First-principles data

r²SCAN predicts that arsenopyrite-type rhodium diantimonide has a ¹²¹Sb quadrupole coupling constant of 9.46 mm/s.

r2SCAN+rVV10 gives tetragonal FeVSbO6 (P4_2nm) a ¹²¹Sb quadrupole coupling constant of 2.21 mm/s.